Calculated properties

Compound	Space group	System	Method	Remark	Result	lab value
Mo3Tb2Si4(010) slab	P21/c	3.4 Å film	DFT-r2SCAN	-	net magnetic moment μ 1.4 μB/atom	-
La6Ge3I5	P-1	neutral lanthanum vacancy (next to 4 Ge and 2 I), 28-atom cell	DFT-HSE06	-	average DOS within approximately ±0.4 eV of the Fermi level 0.246 states/eV per atom	-
Au2Ti2C(10-11) slab	R-3m	10.5 Å film	BEEF-vdW	-	average DOS within approximately ±0.2 eV of the Fermi level 0.581 states/eV per atom	-
K2PbSnAs2	P3m1	(11-20) surface, 4.2 Å film	DFT-HSE06	-	calculated bandgap 1.4 eV	-
LaCuIrGe2	I-4m2	-	DFT-r2SCAN	-	average DOS within approximately ±0.2 eV of the Fermi level 0.633 states/eV per atom	-
InGaP2	P3m1	neutral Ga-on-P antisite (next to 1 Ga and 3 In), 36-atom cell	DFT-r2SCAN	-	average nearest-neighbor outward relaxation at the defect site 0.047 angstrom; largest displacement magnitude among host-lattice atoms 0.140 angstrom	-
TiIn2F6	C2/m	substitutional oxygen on the fluorine site (site 1 of 2), 1 in 18	DFT-PBEsol	-	length of lattice vector a 6.770 angstrom; unit-cell parameter b 7.302 angstrom; unit-cell parameter c 6.330 angstrom; mean shortest interatomic distance from the doping site 1.773 angstrom; per-atom volume change ΔV/V0 -4.176 %	-
Zn2PtTa(110) slab	P4mm	6.0 Å film	DFT-r2SCAN	-	average DOS within approximately ±0.2 eV of the Fermi level 0.463 states/eV per atom	-
Bi3Se3O(0001) slab	P63/m	15.1 Å film	r²SCAN+rVV10	-	workfunction 3.5 eV	-
Ga2Ni9Mo	P4/mmm	neutral antisite molybdenum on the gallium sublattice, 48-atom cell	r²SCAN+rVV10	-	average DOS within approximately ±0.4 eV of the Fermi level 0.702 states/eV per atom	-
BiY6Se5(010) slab	C2/m	6.1 Å film	HISS	-	workfunction 2.7 eV	-
PtPd3Cu3	R-3	-	r²SCAN+D3(BJ)	-	average DOS within approximately ±0.4 eV of the Fermi level 0.866 states/eV per atom	-
ordered Hf0.75Ti0.25SeTe	P3m1	substitutional scandium on the hafnium site (next to 3 Se and 3 Te), 1 in 9	r²SCAN+D3(BJ)-ATM	-	average DOS within approximately ±0.4 eV of the Fermi level 0.261 states/eV per atom	-
L12 MnPt3	Pm-3m	Co substituting for Mn, 1 in 8	DFT (LDA)	-	spin polarization P close to the Fermi level 18.34 %; total spin moment per cell 31.89 μ_B; maximum local spin moment 3.619 μ_B	-
ordered In0.8Al0.2N(010) slab	Cm	5.1 Å film	r²SCAN+D3(BJ)	-	electron affinity 4.4 eV	-
CsCl-type RuTi	-	substitutional nickel on the ruthenium site, 1 in 16	SevenNet-l3i5 (machine-learned potential)	-	substitution energy 0.6 eV	-
NbFeSr2O6	P21/c	neutral antisite niobium on the iron sublattice, 40-atom cell	DFT-r2SCAN	not the ground state	total spin moment per cell 13 μ_B; maximum local spin moment 3.844 μ_B	-
α′-InAg3(311) slab	-	5.0 Å film	PET-OMat-S (machine-learned potential)	-	surface energy γ 0.7 J m⁻²	-
AuCu4Sn	F-43m	neutral Au vacancy, 24-atom cell	vdW-DF2	-	average DOS within approximately ±0.4 eV of the Fermi level 0.409 states/eV per atom	-
Al2ZnAu2La(11-20) slab	P-3m1	8.8 Å film	WC	doubtful: it includes the strain energy of another functional's geometry	surface energy γ 1.3 J m⁻²	-
VO2(R)	-	substitutional cadmium on the vanadium site, 1 in 8	DFT-r2SCAN	-	average DOS within approximately ±0.4 eV of the Fermi level 0.233 states/eV per atom; spin polarization P close to the Fermi level 96.22 %; total spin moment per cell 5 μ_B; maximum local spin moment 1.349 μ_B	-
tetragonal scheelite BiVO4	I41/a	(101) surface, 14.0 Å film	DFT (LDA)	-	E_vac − E_VBM 6.3 eV	-
GaAlMgS2Se2	P1	-	DFT (LDA)	-	electron effective mass m* 0.23 m0	-
Sc4SbTe3	Cmmm	-	mBEEF	-	average DOS within approximately ±0.4 eV of the Fermi level 0.679 states/eV per atom	-
AlB3N2P2	Cm	2D sheet, 2 layers	DFT (LDA)	doubtful	E_vac − E_VBM 5.6 eV	-
Au3V(100) slab	P4/nmm	9.3 Å film	DFT-HSE06	-	average DOS within approximately ±0.2 eV of the Fermi level 0.338 states/eV per atom	-
GaSc5Te4(110) slab	I4/m	12.9 Å film	DFT (LDA)	doubtful: it includes the strain energy of another functional's geometry	surface energy γ 0.7 J m⁻²	-
MgCd2ZnSe4	P3m1	(11-20) surface, 8.4 Å film	DFT-r2SCAN	-	calculated bandgap 2.4 eV	-
AuCoF6	P-1	-	rVV10	-	compression modulus 30 GPa	-
ZnTe	Pmmn	-	DFT-HSE06	-	length of lattice vector a 4.335 angstrom; unit-cell parameter b 13.35 angstrom; unit-cell parameter c 6.524 angstrom; ρ_calc 5.091 g cm⁻³; average nearest-neighbor distance ⟨dNN⟩ 2.641 angstrom; shortest interatomic contact 2.631 angstrom	ZnTe (sphalerite type, F-43m): density = 5.641 g/cm³ (298 K, X-ray diffraction)
ordered Cd0.4Zn0.6S(100) slab	C2	13.2 Å film	DFT-r2SCAN	-	E_vac − E_VBM 5.9 eV	-
ZnIn5As5Sb	C2	close pair	DFT (LDA)	doubtful: it includes the strain energy of another functional's geometry	binding energy Eb of the defect pair (negative for attraction) -0.012 eV	-